{"compound": "Co6Sn5Al", "space_group": "Cmmm, no. 65", "method": "hybrid DFT (HSE06)", "net magnetic moment μ [μB per atom]": 0.48}